Calculations on In on Ga's site next to interstitial Ga in wurtzite GaN (P63mc) (in its lowest form at each charge) with HSE06 (remark: not checked against measurements) yield a defect level E(+3/+1) − E$_{v}$, hydrostatic strain with ΔV/V₀ = -1.5% of 2.110 eV, a defect level E(+3/+1) − E$_{v}$, hydrostatic strain with ΔV/V₀ = +1.5% of 2.020 eV, a CTL (+3/+1) referenced to the valence band edge, -2% in-plane biaxial strain on (001) of 1.827 eV, a CTL (+3/+1) referenced to the valence band edge, +2% in-plane biaxial strain on (001) of 2.106 eV, a (+3/+1) charge transition level above the VBM at -1% strain under uniaxial stress along [100], most favorable defect orientation of 1.979 eV and a (+3/+1) charge transition level above the VBM at +1% strain under uniaxial stress along [100], most favorable defect orientation of 2.047 eV. With a mean-field microkinetic model on rev-vdW-DF2 (worse than guessing on published processes), we obtain for Ir(acac)3-based thermal ALD of iridium on iridium (211) with H$_{2}$ as the reactant gas (doses: 10 Pa for 2 s then 100 Pa for 10 s, with 5 s purges, acac: acetylacetonate) (remark: this model missed its lab check; every site acts as a step edge in the model; the model has no sink for the precursor's carbon, so any that stays limits growth; no growth of Ir, with solid C favoured; that may be false, as this functional puts deposition too far uphill) a net growth per cycle of iridium at a deposition temperature of 100 °C of 0.00 atoms/nm². With G0W0@ωB97X-D3(BJ)//ωB97X-D3(BJ), we obtain for gaseous IrCl2(NH2) (name: amidodichloroiridium) (remark: not checked against measurements) a BE of occupied level 7 (levels counted from the highest, degeneracies grouped) of 12.6 eV, a BE of occupied level 8 (levels counted from the highest, degeneracies grouped) of 14.3 eV, a BE of occupied level 9 (levels counted from the highest, degeneracies grouped) of 14.3 eV, a BE of occupied level 10 (levels counted from the highest, degeneracies grouped) of 16.6 eV, a BE of occupied level 11 (levels counted from the highest, degeneracies grouped) of 18.6 eV and a BE of occupied level 12 (levels counted from the highest, degeneracies grouped) of 24.8 eV. Calculations on Cu on La's site in hexagonal La2O3 (P-3m1) (charge +2, spin 1, about C1 symmetry, nucleus: Cu with 4 O at 1.84 to 1.88 Å and 2 La at 3.21 to 3.22 Å, part of the defect, 3.66 Å from the atom with the most spin) with r²SCAN on HSE06 geometries (remark: transition-metal guests' couplings missed their lab check; a lower, rearranged state exists) yield a copper-63 isotropic hyperfine parameter of -0.85 MHz and a dipolar ⁶³Cu hyperfine coupling A$_{dip}$ (A∥ = A$_{iso}$ + 2A_dip) of 1.10 MHz. Calculations on gaseous TaCl(OMe) (name: chloro(methoxo)tantalum) with binary-encounter-Bethe (BEB) theory on G0W0 levels//ωB97X-D3(BJ) (remark: not checked against measurements; a ground state's spin is unsure; spin-contaminated) yield a total electron-impact ionization cross section at 8 eV of 0.202 Å², a total electron-impact ionization cross section at 10 eV of 1.10 Å², a total electron-impact ionization cross section at 12 eV of 1.94 Å², a total electron-impact ionization cross section at 15 eV of 3.93 Å², a total electron-impact ionization cross section at 20 eV of 6.99 Å² and a total electron-impact ionization cross section at 30 eV of 10.9 Å². Calculations on an O atom (bonded to 3 In; 3.91 Å from the defect) at an O vacancy holding one H (charge -1; as H on metal; the missing O was bonded to 2 In and 2 Zn; nearest metals Zn at 1.7 Å, In at 2.2 Å, Zn at 2.3 Å, In at 2.6 Å and Zn at 3.7 Å) in amorphous mixed oxide of indium, gallium and zinc in the atomic proportions 3:1:1 with LAK on r²SCAN geometries (remark: such values missed their lab check; a learned potential made the glass; it may ionize in a larger cell; metals trap two of the electrons, and in HSE06 such forms are almost never as stable as charge +1) yield an electric quadrupole coupling constant C_Q of the O-17 nucleus of 4.09 MHz. Calculations on a Ga–O defect pair ($\mathrm{Ga_{Al}}$–$\mathrm{O_{N}}$) in AlN (charge 0, spin 1/2, about Cs symmetry, nucleus: N with 4 Al at 1.89 to 1.90 Å, 3.6 Å from the atom with the most spin, mean of 2 alike) with DD-PBE0 on HSE06 geometries (remark: this charge is never the stable one) yield an isotropic ¹⁴N hfcc of 6.65 MHz, a ¹⁴N dipolar HFCC A$_{dip}$ (A∥ = A$_{iso}$ + 2A_dip) of 0.47 MHz, a ¹⁴N nuclear quadrupole coupling constant of 0.25 MHz and a spin density integrated over the atom's Voronoi cell of 0.013 electrons. With RPBE//r²SCAN+rVV10, we obtain for the ligand transfer F* + TiCl4 → Cl* + TiFCl3, which hands Cl to the added Zn atom (originally bonded to 5 F) on (110) surface of ZnF$_{2}$ with one extra ZnF$_{2}$ unit (lateral cell area of 1.65 nm²) (remark: not checked against measurements) an energy of the deepest minimum found relative to the separated reactants of -0.55 eV. Calculations on gaseous Pd(MeCp)(allyl) (name: (allyl)(methylcyclopentadienyl)palladium) with ωB97M-V//ωB97X-D3(BJ) yield a weight of C-centered 2p orbitals in the vertical-ionization hole orbital of 74 %, a weight of Pd-centered 4d orbitals in the vertical-ionization hole orbital of 23 % and an RMS radius of the vertically ionized orbital of 2.0 Å. With harmonic transition-state theory on r²SCAN+rVV10//rev-vdW-DF2, we obtain for the reaction HCOOH* → HCO* + OH* on Ru(0001) precovered with 1.3 dmbd per nm² (1.59 nm² cell, dmbd: 2,3-dimethylbutadiene) (remark: the same calculation in rev-vdW-DF2 missed its lab check on clean surfaces' barriers; an adsorbed state may be short-lived) a log10 of the backward rate constant in site⁻¹ s⁻¹ at 300 °C and unit coverages of 6.6. With r²SCAN+rVV10, we obtain for an As DB [one Al, one Ga, one In back-bonded] near the Al$_{2}$O$_{3}$/As-terminated In$_{0.5}$Ga$_{0.5}$As(001) interface (1.1 Å into the In0.5Ga0.5As from interface 1, the upper As-terminated (001) face of In0.5Ga0.5As against Al2O3, total charge 0, reaction: As-H + H′2 → As-H′ + HH′) (remark: one path at one site in one model; an end point may not be fully relaxed; the path dips below its end; not checked against measurements) a relative energy of the final state (zero = neutral passivated site alone + H$_{2}$ gas) of 0.43 eV. Calculations on W-site Bi in amorphous W$_{50}$Si$_{20}$N$_{30}$ (site-averaged) with RPBE on r²SCAN geometries (remark: not checked against measurements; a learned potential made the glass; other atoms move most in some hops; only 1 site gave a value; sites were chosen for an easy hop of the host's atom) yield an activation barrier for a jump into an adjacent vacant W site of 1.23 eV. With r²SCAN+rVV10 with HSE06 band edges, we obtain for interstitial Mo in cubic Mg$_{3}$CdTe$_{4}$ (No. 215) (atomically ordered alloy, growth limit most favourable to defect formation, molybdenum chemical potential of 0 eV measured from the element) (remark: a lower state may be missing; an unsure finite-size correction; not checked against measurements) a formation energy at the VBM for charge state +4 of 1.46 eV and a formation energy at the VBM for charge state +3 of 0.76 eV. Calculations on a C atom (in C8H25HfN4; bonded to 3 H and N; C-N 1.45 Å; one of 4 alike) of reacted Hf(NMe2)4 (turned into C8H26HfN4O (with H2O from the slab, on Ge and O)) on OH- and H-passivated Ge(100)-2×1 (one of each per dimer, OH lining one side of the row and H the other) (coverage = 0.78/nm2) with r²SCAN ΔSCF on r²SCAN+rVV10 geometries (remark: not checked against measurements; other products may be lower) yield a C 1s binding-energy shift relative to gas-phase Hf(NMe2)4 (C bonded to 3 H and N), averaged over 8 atoms of this kind of -1.15 eV, an initial-state C 1s binding energy shift vs. C bonded to 3 H and N in gas-phase Hf(NMe2)4, mean of 8 such atoms of 0.02 eV and a C 1s CLS final-state contribution (ref. C bonded to 3 H and N, gaseous Hf(NMe2)4, mean over 8 such atoms) of -1.17 eV. Calculations on the reaction Ni* + 2 Cl* + en(g) → NiCl2(en)(g) (en = ethylenediamine) at the added Ni atom (originally bonded to 4 Cl) on (10-14) surface of NiCl$_{2}$ with one extra NiCl$_{2}$ unit (lateral cell area of 1.44 nm²) with ωB97M-V//r²SCAN+rVV10 (remark: not checked against measurements) yield an overall ΔE per removed atom of -0.86 eV. Calculations on RhCl(PF3)2* dissociation into RhCl(PF3)* and PF3* on B-precovered Rh(211) (11.2 B/nm²) (slab area 1.78 × 10⁻¹⁴ cm² per cell) with harmonic transition-state theory on rev-vdW-DF2 (remark: this method missed its lab check on clean surfaces' barriers; the surface itself rearranges; a bond is so stretched that an adsorbate may be little more than its pieces; it may split as it lands; may be too fast, as any rise to the separated fragments isn't counted) yield a decadic logarithm of the forward rate coefficient in s⁻¹ at 200 °C of 11.5, a decadic logarithm of the forward rate coefficient in s⁻¹ at 300 °C of 11.6 and a decadic logarithm of the forward rate coefficient in s⁻¹ at 400 °C of 11.7. With HSE06-D3(BJ)//r²SCAN+rVV10, we obtain for the ligand transfer F* + Ga(CH3)3 → CH3* + GaF(CH3)2, which hands CH3 to a top Mg atom (originally bonded to 5 F) on MgF2(110) (1.58 nm² cell) (remark: r2SCAN+rVV10 missed its lab check on barriers; a lower path may exist; no saddle was found; the ligand ends on another atom) an intrinsic activation energy (relative to the adsorbed reactant) of 2.62 eV. Calculations on a vacancy–H defect pair ($\mathrm{V_{O}}$–$\mathrm{H_{i}}$) in low quartz (SiO$_{2}$) (spin-polarized, total moment 1 μB at charge state 0 and 0 μB at charge state -1, not the lowest-energy structure but a metastable one at charge state 0) with HISS (remark: one charge is never the lowest (negative U); such values missed their lab check) yield a ΔE$_{rel}$ at q = 0, initial geometry q = -1 of 2.38 eV and a ΔE$_{rel}$ at q = -1, initial geometry q = 0 of 2.84 eV. With HSE06, we obtain for interstitial Ru in Ge4Se3S (P-1) (an ordered alloy) a nearest-neighbor Ru-Ge distance (charge state +2) of 2.35 Å, a nearest-neighbor Ru-Ge distance (charge state +1) of 2.37 Å, a nearest-neighbor Ru-Ge distance (charge state 0) of 2.36 Å, a nearest-neighbor Ru-S distance (charge state -1) of 2.33 Å and a nearest-neighbor Ru-S distance (charge state -2) of 2.31 Å. With r2SCAN, we obtain for intergranular silicon diffusion along the Σ3(111)[1-10] symmetrical tilt boundary in fcc aluminum (remark: this method missed its lab check) an activation energy Q for diffusion parallel to [1-10], incl. any defect formation of 1.30 eV, an activation energy Q for diffusion parallel to [11-2], incl. any defect formation of 1.30 eV, a change in diffusion activation energy from bulk to boundary (direction of lowest activation energy) of -0.05 eV and a Q$_{gb}$,min − Q$_{bulk}$ + E$_{seg}$ of -0.08 eV. Calculations on the reactant complex of the gas-phase reaction Hf(CH3CH(CH3)O)4 + SiH3NHSiH3 → Hf(CH3CH(CH3)O)3(N(SiH3)2) + CH3CH(CH3)OH (singlet; second reactant: a molecular model of an imide bridge; surface modeled: silicon nitride) with PW6B95-D3(BJ)//ωB97X-D3(BJ) (remark: not checked against measurements) yield a H(298 K) − ΣH(free reactants, 298 K) of -61.9 kJ mol⁻¹. Calculations on P at a subsurface interstitial site of the Al/Ru-terminated RuAl(110) surface (P: 1.3 at./nm², strongest-binding site 2.15–4.3 Å deep) with RPBE on rescaled rev-vdW-DF2 geometries (remark: the same calculation in rev-vdW-DF2 missed its lab check on pure metals; a host atom moved far off its site; metastable, as a structure with a displaced host atom lies lower) yield an incorporation energy of P with μ_P = E(PH$_{3}$) − 3/2 E(H$_{2}$) (gas-phase molecules, negative when exothermic) of 1.88 eV and an energy difference ΔE with respect to P at the surface adsorption site of 3.58 eV. Calculations on tetragonal Pt$_{2}$Si (No. 139) (under uniaxial tension along [100], all other stress components relaxed) with RPBE yield a σ$_{true}$ (tension, ε = 1%) of 1.26 GPa, a σ$_{true}$ (tension, ε = 2.5%) of 3.29 GPa, a σ$_{true}$ (tension, ε = 5%) of 6.46 GPa, a σ$_{true}$ (tension, ε = 7.5%) of 9.60 GPa, a σ$_{true}$ (tension, ε = 8.8%) of 11.0 GPa and a σ$_{true}$ (tension, ε = 10%) of 12.3 GPa. With PBEsol ΔSCF on r²SCAN+rVV10 geometries, we obtain for a Si atom (in C4H12N2Si; bonded to 2 N, and to N of the surface) of the adsorbed product of the step N-SiH(NMe2)2* + H → N-Si(NMe2)2* + H2 (earlier: SiH(NMe2)3 binds at N-H and loses NMe2 as HNMe2) on NH$_{2}$- and NH-covered beta-phase Si$_{3}$N$_{4}$(0001) (6.0 and 6.0 per nm², respectively) (coverage = 0.67/nm2) (remark: its lab check passed, but had no case like this; the product may have lower forms) a Si 2p3/2 BE (vs. E$_{vac}$ of the adsorbate-free surface, one-point calibration to experiment) of 104.61 eV and a ΔE$_{B}$(Si 2p3/2) relative to the substrate line of 0.06 eV.